DFT results

According to r2SCAN, Pd4Au5 (I4/mmm) has a DOS at the Fermi level (SOC included) of 0.42 per eV per atom.

According to r2SCAN+U, LiFeV(PO4)2(OH)2 (P1) has an average volume per atom of 10.3 Å³/atom.

According to r2SCAN+rVV10, K4U3S10 (I4mm) has a degree of spin polarization of the current of 98 %.

According to r2SCAN, PbAuAsO4 (P2/c) has an effective mass of electrons of 0.77 m_e.

According to r2SCAN, La2Pd3Ge (Fmmm) has a distance between the nearest palladium and germanium atoms of 2.47 angstrom and a distance between the nearest lanthanum and palladium atoms of 3.20 angstrom.

According to r2SCAN, V3Mn4Al (Pmmm) has a principal EFG component Vzz at the Al site of 1.04 ×10²¹ V/m², a ηQ(Al) of 0.53, an abs(CQ) for Al of 3.69 MHz and a highest NQR transition frequency for Al of 1.05 MHz.

At the r2SCAN level, FePt5Ag2 (I4/mmm) shows an absorption cross section per unit volume of a small sphere in water from 400 to 700 nm of 12 μm²/μm³ and an absorption cross section per unit volume of a small sphere in water from 700 to 1350 nm of 3.1 μm²/μm³.

According to r2SCAN, the 237Np Mössbauer spectrum of LiNpCu2P2 (P-3m1) has a Np Mössbauer shift δ (w.r.t. NpAl2) of 20 mm/s.

At the r2SCAN level, CaMgAu2Ga2 (P-3m1) shows an unscreened free-carrier plasma energy ħω_p of 6.15 eV, an unscreened plasma energy (minimum over polarisation directions) of 3.88 eV, a lowest plasmon frequency of 12.70 eV, a localized surface plasmon resonance quality factor −ε1/ε2 at 633 nm of 0.80, a solar absorptivity of the opaque material of 36 % and a luminous transmittance T_lum for a 10 nm thin film of 36 %.

According to r2SCAN+U, K4AcNp3O12 (C2/m) has an average volume per atom of 16.6 Å³/atom.

At the r2SCAN level, SrMg7Al5 (Imm2) shows a mean Sr Bader volume of 21.0 Å³, a mean Mg Bader volume of 9.8 Å³ and a mean Al Bader volume of 36.1 Å³.

At the r2SCAN+rVV10 level, LaAsSe (P2_1/m) shows a principal EFG component Vzz at the La site of 4.31 ×10²¹ V/m², a ηQ(La) of 0.79, an abs(CQ) for La of 21.5 MHz, a highest NQR transition frequency for La of 4.29 MHz, a principal EFG component Vzz at the As site of -33.3 ×10²¹ V/m² and a ηQ(As) of 0.30.

At the r2SCAN+rVV10 level, Rb2LiAsI6 (I4) shows an average volume per atom of 38.0 Å³/atom.

At the r2SCAN level, the 193Ir Mössbauer spectrum of Ca2Ir2In (C2/c) shows an Ir isomer shift relative to Ir metal of 1.43 mm/s.

According to r2SCAN+rVV10, NpSb (P4/mmm) has a Js of 0.93 T and a spin polarization at the Fermi level of 63 %.

According to r2SCAN, Mn13Si2 (P-1) has an average QTAIM charge of Mn of 0.12 e and an average QTAIM charge of Si of -0.76 e.